Calculations on the (100) surface of NbNi8 [No. 139] (15.0 Å film) with HSE06 yield a net magnetic moment μ of 0.47 μB per atom.

With EV93, we obtain for a neutral Fe-on-Si antisite (9-fold site) in Zr2FeSi2 [C2/m] (30-atom cell) (remark: doubtful) an electronic density of states near the Fermi level (within about 0.4 eV) of 0.754 states/eV per atom, a spin polarization ratio near the Fermi energy of -2.27 %, a total spin magnetic moment of the cell of 3.078 μB and a largest local magnetic moment (spin contribution) of 1.905 μB.

Calculations on a neutral K interstitial in CsKO [C2/m] (36-atom cell) with r2SCAN yield a largest local magnetic moment (spin contribution) of 0.025 μB.

Calculations on the (100) surface of RbZnInAs2 [No. 12] (20.2 Å film) with r2SCAN yield an ionisation energy of 3.85 eV.

With v2-sregTM, we obtain for Dy2AuAl6Si4 [No. 166] (remark: not the ground state) an electronic density of states near the Fermi level (within about 0.4 eV) of 0.750 states/eV per atom, a spin polarization ratio near the Fermi energy of -72.16 % and a largest local magnetic moment (spin contribution) of 4.451 μB.

With SOGGA, we obtain for the (11-20) surface of copper disulphide [No. 166] (12.7 Å film) an electronic density of states near the Fermi level (within about 0.2 eV) of 0.465 states/eV per atom.

Calculations on a neutral In vacancy (next to 3 As and 1 Sb) in In4NAs2Sb [R3m] (32-atom cell) with r2SCAN yield an average displacement of first-nearest-neighbor atoms away from the defect site of -0.365 Å and a max. displacement of host atoms of 0.423 Å.

With rigid-ion Morse (force field), we obtain for CaMg3Ge8O20 [Pm] a max. Γ phonon freq. (computed cell) of 950.3 1/cm and a mixing energy relative to CaGe2O5 and MgGe2O5 in the Pbam structure of 2.666 meV per atom.

Calculations on silicon-site gallium (site 4 of 4) in Sn4Si4CGe7 [No. 1] (1 in 8) with HSE06 yield a calculated widest band gap in the vicinity of the Fermi level of 0.249 eV and a calculated energy of the lowest unoccupied state relative to the highest occupied state of 0.000 eV.

With PET-MAD-S 1.6 (machine-learned potential), we obtain for Ti3TaNb2GeSi2 [No. 38] a formation energy per atom of -0.67 eV/atom.

With HSE06, we obtain for sulfur-site selenium in Cu2ZnSiS2Te2 [No. 5] (1 in 8) (remark: doubtful: it includes the strain energy of another functional's geometry) an energy of substitution of 0.23 eV.

With PBEsol, we obtain for nickel-site aluminum (site 3 of 3) in NbNi7 [No. 187] (1 in 21) an electronic density of states near the Fermi level (within about 0.4 eV) of 1.120 states/eV per atom.